Computed values

At the HSE06 level, a Si dangling bond backed by two O and one Si near the SiO2/Si(111) interface (1.4 Å into the amorphous SiO2 from interface 1, total charge 0, reaction: Si• + HCl → Si-Cl + H) (remark: one path at one site in one model; the released atom ends up bonded, not free; an end point may not be fully relaxed; the path dips below its start; not checked against measurements) shows an initial-state energy relative to the isolated neutral dangling bond and gas-phase HCl of 0.57 eV.